Simulation summary

- Mo(HBr)(NH2)Br2* → Mo(NH2)Br2* + HBr* on the Mo/N-terminated β-Mo2N(001) surface: rev-vdW-DF2 dTS(Mo-Br), breaking bond 3.40 Å, modulus of the imaginary harmonic frequency of the transition structure on a rigid slab 56 cm-1, net QTAIM charge on the adsorbate in the transition state -0.85 e, ΔZPE‡ (forward) -0.02 eV